PBEsol run on Pu2Co [P-62m], +2.4% biaxial strain in the (0001) plane finished: strain component in the direction normal to (0001) = -4.330 %
r²SCAN run on hexagonal HfN [P-62m], (0001) biaxial strain, ε = +3% finished: strain component in the direction normal to (0001) = -1.386 %
HSE06 run on 87R-SiC, (0001) biaxial strain, ε = +0.8% finished: strain component in the direction normal to (0001) = -0.159 %
rev-vdW-DF2 run on hexagonal TiMoS2Te2 [P-6m2], (0001) biaxial strain, ε = +0.75% finished: strain component in the direction normal to (0001) = -0.545 %
HSE06 run on trigonal SnPbMg2Se2Te2 [P3m1], (0001) biaxial strain, ε = -3% finished: strain component in the direction normal to (0001) = 1.811 %
r²SCAN run on rhombohedral Pd3Si4 [R-3m], (0001) biaxial strain, ε = -2.4% finished: strain component in the direction normal to (0001) = 2.770 %
r2SCAN+D3(BJ) run on trigonal Nb2Re2S5Te3 [P3m1], (0001) biaxial strain, ε = +1% finished: strain component in the direction normal to (0001) = -0.629 %
r2SCAN+D3(BJ) run on Sb4Te3 [R-3m], -0.75% biaxial strain in the (0001) plane finished: strain component in the direction normal to (0001) = 0.977 %
r²SCAN run on rhombohedral Ba4ZrTaRu2O12 [R-3m], (0001) biaxial strain, ε = -0.5% finished: strain component in the direction normal to (0001) = 0.355 %
HSE06 run on SrLa2SnO6 [R3], +2% biaxial strain in the (0001) plane finished: strain component in the direction normal to (0001) = -2.266 %
HSE06 run on LiLuS2 [R-3m], -4.5% biaxial strain in the (0001) plane finished: strain component in the direction normal to (0001) = 2.339 %
HSE06 run on Hf2CN4 [P-3m1], +3% biaxial strain in the (0001) plane finished: strain component in the direction normal to (0001) = -1.934 %
r²SCAN run on trigonal Cr2NbWN4 [P3m1], (0001) biaxial strain, ε = -0.8% finished: strain component in the direction normal to (0001) = 0.646 %
r²SCAN run on hexagonal Nb3MoN4 [P-6m2], (0001) biaxial strain, ε = +1.5% finished: strain component in the direction normal to (0001) = -0.842 %
PBEsol run on 2H-GeC, (0001) biaxial strain, ε = -1.5% finished: strain component in the direction normal to (0001) = 0.324 %
r²SCAN run on SiSn [P3m1], -1.5% biaxial strain in the (0001) plane finished: strain component in the direction normal to (0001) = 0.604 %